Computed values

At the RPBE level, an O3≡Si• dangling bond near the SiO₂/Si₀.₇₅Ge₀.₂₅(110) interface, with the Si₀.₇₅Ge₀.₂₅ pseudomorphically strained to Si (4.3 Å into the amorphous SiO2 from interface 2, total charge 0, reaction: Si-H + H′2 → Si-H′ + HH′) (remark: one path at one site in one model; the same calculation in HSE06 missed its lab check) shows an IS energy vs. isolated neutral passivated site + H₂(g) of 0.40 eV, a ΔE_TS relative to a lone neutral passivated DB and H₂ gas of 2.87 eV and an energy of the reaction end point, taking the isolated charge-neutral passivated site plus H₂(g) as zero of 0.54 eV.

At the transition-state theory on rev-vdW-DF2//r2SCAN+rVV10 level, the etch step (*N)2GeF2 + HF(g) + H2O(g) → (*N)GeF3···*NH + H2O(g) (HF adding across the Ge-N back bond, with H2O as the proton's relay; once the site has reacted with 1 HF; Ge in place of the reacting Si atom; the site also has a dative bond to *NH2) on β-Si₃N₄(0001) with a mixed termination of 6.0 NH₂ nm⁻² and 6.0 NH nm⁻² (periodic slab with a lateral area of 1.50 nm²) (remark: r2SCAN+rVV10 missed its lab check on barriers; a higher saddle may lie on the way) shows a log10 k (k in s⁻¹, reaction from the adsorbed state, 25 °C) of -2.5, a log10 k (k in s⁻¹, reaction from the adsorbed state, 250 °C) of 4.0 and a log10 k (k in s⁻¹, reaction from the adsorbed state, 600 °C) of 7.5.

At the HSE06 on r2SCAN geometries level, GaP (F-43m) with Se on 6.25% of the P sites (1.5×10²¹ cm⁻³) (periodic array of neutral dopants, at the undoped r2SCAN lattice, no spin-orbit coupling) (remark: not checked against measurements) shows an electron Fermi energy (E_F − E_c) from the unperturbed host band structure at the same carrier concentration of 0.336 eV and a density of states at the Fermi energy for a rigid-band model of the pristine host with equal electron density of 8.9e+21 per eV per cm³.

At the PBEsol level, the band of the Si-O stretch of OH bonded to Si (mixed with the bend of OH bonded to Si; motion of the slab's own bonds; the lower in wavenumber of 2 such; one mode per cell) at the reacting site before the step Zr-O-H* + HfCl4 → Zr-O-HfCl3* + HCl (earlier: ZrCl4 binds at O-H and loses Cl as HCl, then H2O replaces the grafted group's Cl with OH, releasing HCl (three times)) on α-cristobalite SiO₂(101) surface with 4.9 single silanol groups per nm² (lateral cell size 1.6 nm²) shows an average length of the bonds undergoing the stretching vibration of 1.638 Å.

At the r2SCAN+rVV10 level, polar Pca2₁ orthorhombic Hf₀.₅Zr₀.₅O₂ (Hf₁₆Zr₁₆O₆₄ SQS supercell, one configuration, matched to the polar phase's (101) plane at +3% biaxial strain, own lowest-energy orientation) (remark: not checked against measurements) shows a relative energy with respect to the ferroelectric Pca2_1 film of 0.0 meV per formula unit.

At the LAK with a full core hole on r2SCAN geometries level, an O atom (neighbours Ga at 1.81 Å (which has 4 O), In at 2.07 Å (6 O), In at 2.14 Å (6 O)) in In-Ga-Zn oxide (amorphous, 3:1:2 metal atomic ratio) (defect-free, melt-quenched sample 6, broadened by 1 eV, energy scale aligned to the experimental peak of ZnO) (remark: such values missed their lab check; a learned potential made the glass) shows a rising-edge energy at 0.25 Mb in the O K-edge absorption spectrum of 532.04 eV, an O K-edge XAS centroid (528–548 eV) of 538.65 eV, a photon energy of the 1st of 3 absorption maxima at the oxygen K edge of 534.0 eV, an O K-edge NEXAFS peak energy (2nd peak out of 3) of 535.7 eV and an oxygen K-edge NEXAFS peak position (3rd peak out of 3) of 540.0 eV.

At the r²SCAN level, interstitial hydrogen near the interface between amorphous HfO₂ and the underlying amorphous Al₂O₃ (depth of 1.1 Å in amorphous Al₂O₃ from interface 1, 1 O neighbor(s) in charge state +1, 1 Al and 1 Hf neighbor(s) in charge state -1) (remark: one site in one model; its depth differs with its charge; the same calculation in HSE06 missed its lab check) shows an E(+1/-1) − E_V, with E_V of amorphous HfO₂ of 2.95 eV.

According to r²SCAN, B on Be's site next to interstitial H in wurtzite BeO in P63mc (charge 0, Cs symmetry, local vibrational mode: the 2nd highest of 3, a bend or wag of H across its bond to B) has a harmonic vibrational frequency of 1831 cm^-1 and a wavenumber ν̃ in the harmonic approximation for ²H on the defect's H site of 1324 cm^-1.

At the G0W0@ωB97X-D3(BJ)//ωB97X-D3(BJ) level, gaseous Cu(PMe3) (name: (trimethylphosphine)copper) (remark: not checked against measurements) shows a binding energy of occupied level 13, counted from the highest, with levels of like energy grouped of 18.4 eV, a binding energy of occupied level 14, counted from the highest, with levels of like energy grouped of 23.1 eV and a binding energy of occupied level 15, counted from the highest, with levels of like energy grouped of 24.9 eV.

At the rev-vdW-DF2 level, the surface reaction Mo(C₆H₆)(CO)₃* → Mo(cyclo[CCHCHCHCHCH])(CO)₃* + H* on Mo(110) precovered to 9.1 × 10¹⁴ CO per cm² (simulation cell of 1.75 nm² in the surface plane) (remark: this method missed its lab check on clean surfaces' barriers; the barrier may be too high, as the path starts above the reactants' lowest state; any barrier to entering the layer is left out) shows an energy of the activated complex relative to the reactant in the gas phase of -1.93 eV.

According to HSE06, the germanium-germanium pair (Ge_Y–Ge_Y) in cubic Y₂O₃ in Ia3̄, #206 (charge -1, spin 1/2, on the Y site with 6 O at a mean 2.28 Å and the Y site with 6 O at a mean 2.28 Å, about C1 symmetry, nucleus: O with 1 Ge at 1.84 Å and 3 Y at 2.35 to 2.44 Å, 1.84 Å from the atom with the most spin) (remark: this charge is never the stable one) has a ¹⁷O isotropic hyperfine coupling constant of -56.3 MHz, an A_dip(¹⁷O) (A∥ = A_iso + 2A_dip) of -13.8 MHz, an electric quadrupole interaction constant eQV_zz/h of O-17 of -4.45 MHz, an electric field gradient asymmetry parameter of 0.18, a net spin within the atom's Voronoi cell of 0.084 electrons and an integrated s spin density inside the atomic PAW sphere of 0.007 electrons.

At the r²SCAN level, Mg+Hf co-substituted rocksalt Al₀.₇₅Sc₀.₂₅N (cation-site fractions: 8.33% Mg, 8.33% Hf) (stress-free, Al₂₈Sc₁₂Hf₄Mg₄N₄₈ SQS supercell, one configuration) (remark: not checked against measurements) shows a cell parameter a of 4.251 Å.

At the r²SCAN level, a Zn atom (bonded to 4 O; 2.81 Å from the defect) at an O vacancy holding one H (charge +1; as H on metal; the missing O was bonded to 4 Zn; nearest metals Zn at 1.8 Å, Zn at 2.1 Å, Zn at 2.7 Å, Zn at 2.8 Å and Ga at 3.5 Å) in In-Ga-Zn oxide (amorphous, 1:3:6 metal atomic ratio) (remark: not checked against measurements; a learned potential made the glass; without the cell's charged background, about 0.2 eV higher per unit of positive charge; with the core hole its sign may differ) shows an initial-state Zn 1s core-level binding energy shift relative to the Zn average in the defect-free film of 0.38 eV and an initial-state contribution to the Zn 1s binding energy shift, referenced to the same atom with no defect present of 0.59 eV.

At the r²SCAN level, hydrogen interstitial (H_i) in amorphous Sn-Zn oxide with Sn:Zn = 1:1 (155-atom supercell, sample 6) (remark: a learned potential made the glass; not checked against measurements; the RPA puts such levels lower in energy; the trap may ionise in a larger cell) shows a thermodynamic (+1/-1) level measured downwards from the conduction band minimum, with the site optimized separately for each charge state of -1.11 eV.

At the PBEsol level, the band of the bend of OH bonded to Ga and In (mixed with the C-C stretch of CH3 bonded to C; the higher in wavenumber of 2 such; 2 modes per cell) at the reacting site after the step O-H* + Si(OEt)4 → O-Si(OEt)3* + EtOH on amorphous InGaZnO₄ with a surface OH density of 6.9 nm⁻² (lateral cell size 1.2 nm²) (remark: not checked against measurements; one small patch, and a learned potential made the glass; the product may have lower forms) shows an IR band intensity per simulation cell (electric field along the surface normal) of 4.6 km/mol.

At the r2SCAN+rVV10 level, an α-In2Se3-type monolayer of GaInSe2Te (Se-Ga-Te-In-Se from the bottom) (the polar form is the one with its fourfold metal below, in a form with the polarity reversed, on its own relaxed lattice) (remark: not checked against measurements; rough, as the gap is nearly or fully closed; the gap closes away from the polar form, so it's sensitive to the k-mesh) shows a relative energy with respect to the polar structure of 281.18 meV per 5-atom cell.

At the LDA level, antipolar orthorhombic (Pbca) HfO2 with Ca on 3.12% of the cation sites and Ta on 6.25% of the cation sites (stress-free, one quasi-random Hf29Ta2CaO64 cell) (remark: not checked against measurements) shows a shortest pseudocubic lattice parameter of 4.948 Å, an intermediate axis length of the pseudocubic unit cell of 5.003 Å and a longest edge of the pseudocubic cell of 5.176 Å.

According to HSE06-D3(BJ)//r2SCAN+rVV10, the ligand transfer F* + SiCl4 → Cl* + SiFCl3, which hands Cl to a top In atom (originally bonded to 6 F; already with 1 Cl in place of as many F) on InF₃ (011̄2) (lateral cell area of 1.17 nm²) (remark: r2SCAN+rVV10 missed its lab check on barriers; a lower path may exist; other bonds change too) has a reverse activation barrier relative to the adsorbed products of 1.08 eV.

At the HSE06-D3//r2SCAN+rVV10 level, adsorbed SiHCl₃ on clean AlN(101̄0) (coverage 1.08 per nm², reacted: split into SiHCl2 (on Al and N) and Cl (on Al), 1 Si-Cl bond opened) (remark: not checked against measurements; other products may be lower) shows a reactive chemisorption energy, gas-phase reference (negative = exothermic) of -4.13 eV.

According to PBEsol on r2SCAN geometries, a single interstitial Ni atom in a-GeS₂ (mean of per-cell minimum-energy sites) (remark: not checked against measurements; a learned potential made the glass; the guest binds to a flaw of the glass in some cells) has a transition level ε(2+/0) measured from the VBM of 0.13 eV and a transition level ε(0/1-) measured from the VBM of 1.09 eV.

At the optB88-vdW//rev-vdW-DF2 level, Hf(CH3O)(MeCp)2N adsorbed on Hf/N-terminated HfN(100) (remark: the same calculation in rev-vdW-DF2 missed its lab check) shows a ΔE_f (vs. Hf(s), CH₄(g), H₂O(g), NH₃(g), H₂(g)) of 7.19 eV.

At the ωB97M-V//ωB97X-D3(BJ) level, the gas-phase dissociative ionization e⁻ + SbMe2(NEt2) → SbMe(NEt2) + CH3⁺ + 2 e⁻ (remark: not checked against measurements) shows a thermodynamic threshold (T = 0 K) of 12.18 eV.

At the RPBE//r2SCAN+rVV10 level, the reaction Al (adatom) + Ga (top layer) → Al (top layer) + Ga (adatom) (incorporation of an adatom) on clean GaP (110) (1.25 nm² slab cell) (remark: not checked against measurements) shows an incorporation energy (negative if favourable) of -0.73 eV.

At the r²SCAN level, an In atom (bonded to 6 O; 3.89 Å from the defect) at an O vacancy holding two H (charge 0; as two H on metals; the missing O was bonded to 3 In and 1 Zn; nearest metals In at 2.0 Å, Zn at 2.1 Å, In at 2.2 Å, In at 2.3 Å and Zn at 3.6 Å) in In-Ga-Zn oxide (amorphous, 2:1:2 metal atomic ratio) (remark: such values missed their lab check, which had only other elements; a learned potential made the glass) shows a C_Q(¹¹⁵In) of -312 MHz and a quadrupolar asymmetry parameter η_Q of 0.46.

At the HSE06 on r2SCAN geometries level, an O atom (bonded to 2 In and 1 Ga; 3.50 Å from the defect) at an O vacancy (charge 0; the missing O was bonded to 1 In and 2 Ga; nearest metals Ga at 1.5 Å, Ga at 1.7 Å, In at 2.2 Å, Ga at 3.5 Å and Ga at 3.6 Å) in amorphous In-Ga oxide (In:Ga = 1:5) (remark: such values missed their lab check; a learned potential made the glass) shows a ¹⁷O NMR quadrupolar coupling parameter C_Q of 6.25 MHz.

At the r2SCAN+rVV10 level, dicobalt hexacarbonyl tert-butylacetylene adsorbed on Si0.5Ge0.5(100), with OH on each dimer's Si and H on its Ge, on alternate sides of the row (molecularly adsorbed at 0.41 per nm²) (remark: one random arrangement of the alloy) shows a deformation energy of the substrate of 0.06 eV, an adsorbate distortion energy of 0.02 eV, an interaction energy of adsorbate and substrate frozen in their adsorbed geometries of -0.91 eV and a change in nonlocal dispersion energy on adsorption of -0.51 eV.

At the HSE06 level, Be on B's site next to a vacancy of N in BN in F-43m (charge +1, spin 1/2, about C3v symmetry, nucleus: B with 4 N at 1.55 to 1.61 Å, 2.4 Å from the atom with the most spin, mean of 3 alike) shows a ¹¹B quadrupolar coupling constant C_Q of 0.71 MHz, an electric field gradient asymmetry parameter of 0.19, a net spin within the atom's Voronoi cell of 0.006 electrons, an integrated s spin density inside the atomic PAW sphere of 0.001 electrons and a net p-electron spin within the atom's projector augmented-wave sphere of 0.003 electrons.

At the r²SCAN level, an interstitial chlorine atom (Clᵢ) in Ti₂AlN in P6₃/mmc, #194 (Cl at its preferred site, with 2 Ti and 3 Al in its coordination shell) (remark: rough, from a coarse k-mesh) shows a relaxation volume of 13.4 Å^3.

At the r²SCAN level, an O atom (bonded to 1 In, 1 Ga and 1 Zn; 2.98 Å from the defect) (the lower in coupling of 2 such) at an O vacancy (charge 0; the missing O was bonded to 3 In and 1 Zn; nearest metals Zn at 1.9 Å, In at 1.9 Å, In at 2.1 Å, In at 2.3 Å and Ga at 3.3 Å) in In-Ga-Zn oxide (amorphous, 2:1:3 metal atomic ratio) (remark: such values missed their lab check; a learned potential made the glass) shows a ¹⁷O NMR quadrupolar coupling parameter C_Q of 4.87 MHz and a quadrupolar asymmetry parameter η_Q of 0.49.

According to r²SCAN, a Ga atom (bonded to 4 O; 3.80 Å from the defect) at an O vacancy holding one H (charge +1; as H on metal; the missing O was bonded to 1 In, 1 Ga and 1 Zn; nearest metals Ga at 1.9 Å, In at 2.1 Å, Zn at 2.2 Å, Ga at 3.5 Å and Zn at 3.6 Å) in In-Ga-Zn oxide (amorphous, 1:4:1 metal atomic ratio) (remark: such values missed their lab check; a learned potential made the glass) has a NQCC C_Q for Ga-71 of 20.4 MHz and a quadrupolar asymmetry parameter η_Q of 0.51.

According to r²SCAN, a free-standing 1.78 nm thick (10-10) film of Ti in P63/mmc (14 atomic layers, both faces Ti-terminated and cut 0.85 Å above the next layer, 300 K, current along [1-210]) (remark: not checked against measurements; magnetic here, unlike the bulk, perhaps spuriously; functionals differ widely on its moments; the density wasn't fully converged; its bands differ slightly from the self-consistent ones) has a width-normalized ballistic conductance at ΔE_F = -0.2 eV of 12.8 G₀/nm, a width-normalized ballistic conductance at ΔE_F = -0.1 eV of 12.7 G₀/nm, a width-normalized ballistic conductance at ΔE_F = +0.1 eV of 14.3 G₀/nm and a width-normalized ballistic conductance at ΔE_F = +0.2 eV of 15.7 G₀/nm.

According to r²SCAN, TiO2 in I41/amd (anatase structure, in tension along [001], other stresses relaxed) has a tensile stress (true) at 15% extension of 15.1 GPa.